Computed values

Formula; Space group; System; Functional; Remark; Result
Ag2CdSiS2Se2; C2; -; hybrid DFT (HSE06); -; "computed widest gap near the Fermi level 1.754 eV; computed gap between filled and empty levels 1.754 eV"
Ti2NbSb; P4/mmm; (110) surface, 9.7 Å film; DFT (PBEsol); -; work function 4.32 eV
rutile MgF2; -; Se incorporated on the F sublattice (Se_F), -1% biaxial strain in the (001) plane, 1/16 doping; DFT (PBEsol); -; "net spin moment of the cell 1 μB; largest spin moment on one atom 0.506 μB"
NbC; P63/mmc; Ta incorporated on the Nb sublattice (Ta_Nb) (site 1 of 2), on 1 of 24 sublattice sites; HISS; -; density of states within about 0.4 eV of the Fermi level 0.305 states/eV per atom
TiAu2(101) surface; I4/mmm; 12.7 Å thick film; hybrid DFT (HSE06); -; net magnetic moment 0.42 μB/atom
Co3GaAl2; P4/mmm; -; DFT (PBEsol); -; density of states within about 0.4 eV of the Fermi level 0.544 states/eV per atom
scheelite-type YVO4; I41/a; Ni substituting for V, 25% Ni; PBEsol+DMFT; -; "largest lasting moment of a d shell in the paramagnet 0.850 μB; largest instantaneous moment of a d shell 1.480 μB"
post-titanite CaGe2O5; -; Nb incorporated on the Ge sublattice (Nb_Ge) (6-fold site), on 1 of 8 sublattice sites; SCAN+rVV10; doubtful: it includes the strain energy of another functional's geometry; substitution energy -2.12 eV
YGaO3; C2/c; neutral Ga-on-Y antisite defect (Ga_Y) (site 1 of 2), 40 atoms per supercell, pure elements as reference; hybrid DFT (HSE06); -; formation energy 5.08 eV
PdCu2Se4; Imma; -; MS-B86bl; -; density of states within about 0.4 eV of the Fermi level 0.605 states/eV per atom
CaTiF6(100) surface; C2/m; 8.2 Å thick film; HSEsol; -; ionization energy 11.19 eV
SrZn2Al2; I4/mmm; -; DFT (PBEsol); -; volume 19.9 Å³/atom
Fe4Ge; I4/m; -; SevenNet-l3i5 (machine-learned potential); doubtful: it relaxed to a cell whose proportions differ from the given one's by over 8%; lowest optical phonon at the zone centre (negative if imaginary) 123.6 cm⁻¹
MoSi2-type Ti2Pd; I4/mmm; vanadium incorporated on the Ti sublattice, dopant: V, 5.56%; r²SCAN-L; doubtful: the average over energy may be far from the value at the Fermi level itself, and can even change the other way; density of states within about 0.4 eV of the Fermi level 0.815 states/eV per atom
Cu3PS4; I-42m; Ge incorporated on the P sublattice (Ge_P), on 1 of 4 sublattice sites; SevenNet-0+D3(BJ) (machine-learned potential); -; substitution energy -0.40 eV
NbMo6(0001) surface; R-3m; 12.7 Å thick film; MACE-MPA-0 (machine-learned potential); -; surface energy 3.40 J/m2
AgIrAu10; P-1; -; DFT (PBEsol); -; "longitudinal speed of sound in a polycrystal 3.452 km/s; transverse speed of sound in a polycrystal 1.318 km/s; elastic Debye temperature 174.1 K"
InGa4N5; Imm2; As substituting for N (next to 2 Ga and 2 In), 1 in 15; DFT (PBEsol); -; substitution energy 2.54 eV
Au2Ag3; I4/mmm; In incorporated on the Ag sublattice (In_Ag) (next to 8 Ag and 4 Au), on 1 of 15 sublattice sites; DFT (r2SCAN); doubtful; substitution energy -0.28 eV
SrLa5In6(100) surface; Immm; 8.3 Å thick film; r²SCAN+SOC; doubtful: it includes the strain energy of another functional's geometry; surface energy 0.80 J/m2
Pt2SSe3; -; As incorporated on the Se sublattice (As_Se) (site 2 of 2) in a sheet, on 1 of 12 sublattice sites; DFT (r2SCAN); -; "lattice constant a 6.367 Å; lattice constant b 7.338 Å; height between the outermost atoms 2.762 Å; mean distance from the doped site to its 3 nearest neighbours 2.445 Å; change in area per atom 0.785 %"
HfTiPt2Se8; -; Ga incorporated on the Pt sublattice (Ga_Pt) (site 1 of 2) in a sheet, on 1 of 4 sublattice sites; AM05; -; work function 5.50 eV
Ti3Zn2Ga; P4/mmm; -; SevenNet-l3i5 (machine-learned potential); -; bulk modulus 125 GPa
T′-La2CuO4; I4/mmm; Ti incorporated on the La sublattice (Ti_La), on 1 of 10 sublattice sites; hybrid DFT (HSE06); -; density of states within about 0.4 eV of the Fermi level 0.072 states/eV per atom
CrFCl2; Immm; S substituting for Cl, 1 in 16; hybrid DFT (HSE06); -; "computed widest gap near the Fermi level 2.471 eV; computed gap between filled and empty levels 2.471 eV; net spin moment of the cell 1 μB; largest spin moment on one atom 2.584 μB"
CrOF3; P41; -; BEEF-vdW; doubtful; computed widest gap near the Fermi level 1.655 eV
Ba4SrCaO6; C2/m; -; SCAN+rVV10; -; volume 19.1 Å³/atom
Cd6S2Se3Te; P3m1; neutral Cd vacancy (V_Cd) (site 6 of 6), 48 atoms per supercell, pure elements as reference; DFT (LDA); doubtful: it includes the strain energy of another functional's geometry; formation energy 3.18 eV
Ca6Zn5Ga; C2/m; Cd incorporated on the Zn sublattice (Cd_Zn) (site 2 of 3), on 1 of 15 sublattice sites; DFT (PBEsol); -; substitution energy -0.25 eV
Cd3ZnS3Te; P1; Ag incorporated on the Cd sublattice (Ag_Cd) (site 2 of 6), on 1 of 12 sublattice sites; r²SCAN+rVV10; -; computed gap between filled and empty levels 0.000 eV
SrPdF6(11-20) surface; R-3m; 10.9 Å thick film; DFT (r2SCAN); -; computed band gap 2.13 eV
Ag2Cr2SiS6; C2/m; (010) surface, 5.1 Å film; HSE12; not the ground state; electron affinity 4.69 eV